Computed values

(0 1 0)-oriented intermetallic LaCo2Ga5 surface (Immm, #71), 10.2 Å thick film by PBEsol -> workfunction 4.06 eV